Computed values

DFT-PBEsol predicts that TlAgCd2Se4 (I-42m) has a calculated density of 6.26 g/cm3 and a density of states at the Fermi level of 0.00 per eV per atom.
r2SCAN+rVV10 gives Y(OH)3 (yttrium hydroxide) (R3c) a calculated density of 3.16 g/cm3 and an E_coh per atom of 4.91 eV per atom. Measurements on Y(OH)3 (hexagonal, P63/m) find a density of 3.81 g/cm³.